Calculated properties

Crystal & Symmetry & Case & Method & Remark & Result \\
\hline
Sr-substituted polar orthorhombic HfO₂ with Sr on 3.12% of cation sites and 1.56% of the O sites vacant to compensate it & - & (111) layer under equibiaxial strain of -2%, one Hf₃₁SrO₆₃ special quasi-random cell, domain-wall-free switching with interchange of spacer and polar sublayers & DFT-PBEsol & not checked against measurements & ΔEsw (switching barrier) 59.5 meV per formula unit; end-point energy difference of the switching path (final minus initial) at fixed dopant arrangement 32.2 meV per formula unit; Ps = ΔP/2 along the c axis 52.4 μC cm⁻² \\
an O vacancy with added 2 H near the interface of amorphous Al2O3 on bixbyite In2O3(001) & - & 0.0 Å into the bixbyite In2O3 from interface 1 & DFT-HSE06 & one site in one model; the passivant doesn't stay bonded at the defect; its depth differs with its charge & net spin polarization N↑ − N↓ in charge state +4 0.00 Bohr magnetons \\
TiC & Fm-3m & Au on C's site & RPBE on r2SCAN geometries & not checked against measurements & dissolution energy of Au with bulk Au and diamond as reference states 4.61 eV \\
wurtzite GaN with Ca on 4.17% of the cation sites and Ta on 2.08% of the cation sites & - & stress-free, one quasi-random Ga45Ca2TaN48 cell & r2SCAN+rVV10 & - & mean Z*⊥(N), perpendicular to c -2.66 e; average Born effective charge of N along the c axis -2.80 e \\
amorphous Ga-Zn oxide (Ga:Zn = 5:1) & - & Ga atom (bonded to 4 O; 3.22 Å from the defect) at interstitial H (charge -1; as H on metal; nearest metals Ga at 1.6 Å, Ga at 2.4 Å, Ga at 2.9 Å, Ga at 3.0 Å and Zn at 3.1 Å) & HSE06 on r2SCAN geometries & such values missed their lab check; a learned potential made the glass; usually not the lowest form at this charge; the sign means little, as η is near 1 & ⁷¹Ga QCC (C_Q) 16.1 MHz \\
a-InGaZnO (In:Ga:Zn = 1:2:1) & - & O atom (bonded to 1 In, 1 Ga and 2 Zn at 1.85 to 2.18 Å), no defects, quench #4 & DFT-r2SCAN & such values missed their lab check; a learned potential made the glass & C_Q (e²qQ/h) of ¹⁷O -1.84 MHz; EFG asymmetry parameter η 0.16 \\
amorphous InGaZnO4 (cooled at 3 K/ps) & - & O atom (bonded to 1 In, 2 Ga and 1 Zn at 1.90 to 2.34 Å), defect-free, quenched sample 7 & LAK on r2SCAN geometries & such values missed their lab check; a learned potential made the glass & C_Q (e²qQ/h) of ¹⁷O -0.77 MHz \\
gas-phase electron-impact dissociative ionization (COF)₂ + e⁻ → O⁺ + CFCFO + 2e⁻ & - & parent molecule: oxalyl fluoride & r2SCAN-D4//ωB97X-D3(BJ) & a ground state's spin is unsure & 0 K thermochemical threshold energy 21.55 eV \\
gaseous YCl3(NCMe) & - & name: (acetonitrile)trichloroyttrium & binary-encounter-Bethe (BEB) theory on Hartree-Fock orbitals with an ωB97M-V threshold & not checked against measurements; Hartree-Fock's electronic state may differ from DFT's & total electron ionization cross section at 12 eV 0.309 Å²; total electron ionization cross section at 15 eV 3.00 Å²; total electron ionization cross section at 20 eV 7.41 Å²; total electron ionization cross section at 30 eV 13.3 Å²; total electron ionization cross section at 50 eV 18.1 Å²; total electron ionization cross section at 70 eV 19.1 Å² \\
SiC (silicon carbide) & P6₃mc & Li occupying an interstitial site at a (6,2) double Shockley fault lying in the (0001) plane, 4H, Zhdanov sequence towards the Si face, q = +1 & r2SCAN (VASP) & not checked against measurements; uncertain by about 0.01 eV from the potential step across the fault & ΔE_seg (most stable site in or adjacent to the polar fault vs. the side where the guest is lower in energy, < 0 if bound) 0.013 eV \\
alpha-quartz silica & P3₂21 & vanadium substituting for Si, charge +1, atom: Si with 4 O at 1.60 to 1.68 Å, 3.2 Å from the defect & r2SCAN ΔSCF & such values missed their lab check; the frozen core may make Si's shifts 10 to 20% too large & Si 2p core-electron binding energy shift (ΔCEBE) relative to the pristine lattice 0.96 eV; initial-state contribution to the Si 2p core-level shift relative to the perfect crystal 1.13 eV; final-state term of the Si 2p CLS (referenced to the defect-free bulk) -0.17 eV \\
amorphous phase of Si₂N₂O & - & one N2 molecule & r2SCAN+rVV10 & not checked against measurements; a learned potential made the glass; for the intact gas, which may also react with the glass & incorporation energy at the lowest-energy site (relative to the isolated gas species, negative if bound, median of 5 supercells) 0.24 eV; median of the minimum-energy-site solution energies of 5 cells (ZPVE included, free gas as reference, negative means bound) 0.29 eV \\
bare Si(100), with buckled dimers (p(2×2)) & - & band of the C-H stretch of CH3 bonded to N (one mode per cell) at the reacting site after the step Hf(NEtMe)4 → Hf(NEtMe)3* + NEtMe*, 1.2 nm² cell & rev-vdW-DF2 & not checked against measurements; the product may have lower forms & out-of-plane IR intensity per cell 13 km/mol \\
layered hexagonal GaN doped with 41.7 cat% Sc, held flat & - & lattice-matched in plane to wurtzite (0001), biaxially strained by -3%, one SQS supercell (Ga₂₈Sc₂₀N₄₈) & DFT (LDA) & not checked against measurements & energy relative to the wurtzite film 455.3 meV per formula unit \\
elementary step WO₂Cl₂* + Zn* → WO₂Cl* + ZnCl* on W(110) & - & - & harmonic transition-state theory on optB88-vdW//rev-vdW-DF2 & the same calculation in rev-vdW-DF2 missed its lab check on barriers; a pose with a barely broken bond is lower; only an estimate, as no saddle converged & common logarithm of the rate constant of the forward reaction in s⁻¹ per site, at 200 °C and unit coverages 10.0; common logarithm of the rate constant of the forward reaction in s⁻¹ per site, at 300 °C and unit coverages 10.4; common logarithm of the rate constant of the forward reaction in s⁻¹ per site, at 400 °C and unit coverages 10.7 \\
[110] asymmetric tilt GB, 78.6°, (0 0 1)/(-7 7 2), in fcc Cu & - & - & DFT-r2SCAN & a lower structure may exist; may depend on the cell's size & excess volume per area, ΔV/A 0.20 Å; shortest Cu–Cu interatomic distance 2.38 Å \\
gas-phase reaction GaH2(OSiMe3) → GaH + SiMe3(OH) & - & - & PBE0-D3(BJ) & not checked against measurements & reaction enthalpy at 298 K 139.5 kJ mol⁻¹; reaction entropy at 298 K and 1 bar 139 J/(mol K) \\
bare Ge(111), with adatoms and rest atoms (2×2) & - & surface Ge atom (bonded to 4 Ge; level with the surface's top heavy atom; one of 3 alike) & r2SCAN ΔSCF on r2SCAN+rVV10 geometries & the real surface's full reconstruction is left out; a 3p hole stands in for the 3d one & Ge 3d5/2 photoelectron peak position on a vacuum-referenced binding-energy scale calibrated with one experimental line 33.83 eV; Ge 3d5/2 core-level shift with respect to the substrate line 0.00 eV; initial-state contribution to the substrate-referenced germanium 3d5/2 binding-energy shift 0.10 eV; ΔBE_final(Ge 3d5/2) vs. substrate peak -0.10 eV \\
NiAl (nickel monoaluminide) & Pm-3m & freestanding 3.04 nm thick membrane with (110) surface orientation, made, 15-layer slab & PBEsol on rescaled r2SCAN geometries & - & density of states at the Fermi level 0.424 states/(eV atom) \\
Zn monomer on Co(0001) & - & - & r2SCAN+rVV10 & this method missed its lab check on metal adatoms & adatom adsorption energy, E_ads = E(slab+atom) − E(slab) − E(atom) -1.764 eV \\
AlSb (aluminum antimonide) & F-43m & point defect H_Sb & r2SCAN+rVV10 & - & number of unpaired spins in charge state +2 0.0; number of unpaired spins in charge state 0 0.0; number of unpaired spins in charge state -1 1; number of unpaired spins in charge state -2 0.0; local magnetic moment on the H atom in charge state -1, within its PAW sphere 0.00 Bohr magnetons \\
Sn(NMe2)4 adsorbed on bare AlN(10-10) & - & intact molecule, surface coverage 0.59 nm^-2 & r2SCAN+rVV10 & at best metastable, as a reacted form is lower in r2SCAN+rVV10 & shortest bond length between an Sn atom of the adsorbate and an N atom of the surface 2.12 Å; shortest bond length between an N atom of the adsorbate and an Al atom of the surface 1.91 Å; largest change in Sn-N bond length on adsorption 0.343 Å; largest change in C-N bond length on adsorption 0.031 Å; largest change in C-H bond length on adsorption 0.010 Å \\
surface reaction SiHI₃_ads → SiHI₂_ads + I_ads on NiSi(111), Ni/Si termination & - & - & harmonic transition-state theory on RPBE//rev-vdW-DF2 & the saddle is mainly another motion than the bond's breaking; further bonds break past the saddle & log10 of the reverse rate constant in s⁻¹ at 300 °C, per site at unit coverages -1.2; log10 of the reactive uptake coefficient per gas-surface collision at T = 300 °C -8.6 \\
clean (-111)-oriented monoclinic HfO₂ surface & - & C atom (in C3H10NSi; bonded to 3 H and Si; one of 3 alike) of reacted SiMe3(NHSiMe3) (split into C3H9Si (on O) and C3H10NSi (on Hf)), areal coverage of 0.76 per square nanometer & r2SCAN on r2SCAN+rVV10 geometries & other products may be lower & atoms-in-molecules (AIM) charge on C in the ground state -0.71 e; Bader charge of C with the core hole (hole charge included) -1.36 e; gain in QTAIM electron population of the adsorbate due to the core hole (exaggerates the charge transfer) 0.15; max–min spread in initial-state C 1s chemical shifts among like atoms 0.55 eV \\
free-standing (100) film of 7 cation layers cut from body-centred tetragonal (P42/mnm) GaN & - & bare slab, Miller indices for a 5.5 × 5.5 × 3.2 Å cell & r2SCAN+rVV10 & not checked against measurements & cation layer 1–2 spacing (surface layer = 1, avg. of both sides) 2.617 Å; cation layer 2–3 spacing (surface layer = 1, avg. of both sides) 2.707 Å; cation layer 3–4 spacing (surface layer = 1, avg. of both sides) 2.724 Å \\
wurtzite AlN with Sb on 25% of the cation sites & - & stress-free, one quasi-random Al36Sb12N48 cell & DFT-HSE06 & - & κ⊥ (static, perpendicular to c, fixed strain) 17.91; ε∥(0) for E ∥ c at fixed strain 17.43 \\
the reaction Al(C2H5)2(acac)* → Al(C2H5)(acac)* + C2H5* on Al-terminated θ-CuAl2(001) & - & acac: acetylacetonate & harmonic transition-state theory on rev-vdW-DF2 & this method missed its lab check on barriers & log10 of the forward rate coefficient in s⁻¹ at 200 °C 5.5; log10 of the forward rate coefficient in s⁻¹ at 300 °C 6.8; log10 of the forward rate coefficient in s⁻¹ at 400 °C 7.7; log10 of the reverse rate constant in s⁻¹ at 300 °C, per site at unit coverages 4.1; log10 of the reactive uptake coefficient per gas-surface collision at T = 300 °C 0.0 \\
gas-phase electron-impact dissociative ionization SbCl₂(SH) + e⁻ → Cl⁺ + SbCl(SH) + 2e⁻ & - & - & B2GP-PLYP-D3(BJ)//ωB97X-D3(BJ) & not checked against measurements & 0 K thermochemical threshold energy 16.19 eV \\
a-InGaZnO (In:Ga:Zn = 10:1:1) & - & O atom (bonded to 4 In; 1.81 Å from the defect) at an O vacancy holding one H (charge +1; as H on metal; the missing O was bonded to 4 In; nearest metals In at 2.1 Å, In at 2.2 Å, In at 2.3 Å, In at 2.6 Å and In at 3.5 Å) & DFT-r2SCAN & not checked against measurements; a learned potential made the glass; without the cell's charged background, about 0.2 eV higher per unit of positive charge; with the core hole its sign may differ & ΔEB(O 1s, initial state) with respect to the pristine-film O average -0.18 eV; initial-state O 1s core-level shift (CLS) from the same atom's binding energy in the pristine structure 0.02 eV \\
peroxide center from intrinsic hole trapping (q = +2) in amorphous indium-gallium-zinc oxide with a metal atom ratio of 1:4:1 & - & on atoms within a few Å of an O site at the top of the valence band, originally bonded to Ga at 1.84 Å, Zn at 2.04 Å, Ga at 2.18 Å, In at 2.27 Å & HSE06 (relaxed in HSE06) & a learned potential made the glass; not checked against measurements, and a related check on crystals missed; one site in one model; includes a lasting rearrangement of the glass & effective correlation energy U -0.27 eV \\
H interstitial in an amorphous In-Zn mixed oxide (In:Zn = 1:5 by moles of metal) & - & Δμ = 0 relative to ½H₂, EF = CBM, sample 4 with 150 atoms & DFT-HSE06 & a learned potential made the glass; not checked against measurements; includes a lasting rearrangement of the glass & formation energy of a hydroxyl with two nearby trapped electrons at the most stable site in charge state -1 0.44 eV \\
free pair of neutral selenium and gold atoms & - & most stable electronic state found, E = 0 for the dissociated atoms & scalar-relativistic MP2 & not checked against measurements & interatomic potential energy U(r) at r = 0.5 Å 3189.2 eV; interatomic potential energy U(r) at r = 0.6 Å 1678.6 eV; interatomic potential energy U(r) at r = 0.7 Å 955.8 eV; interatomic potential energy U(r) at r = 0.8 Å 576.0 eV; interatomic potential energy U(r) at r = 0.9 Å 355.0 eV; interatomic potential energy U(r) at r = 1 Å 220.0 eV \\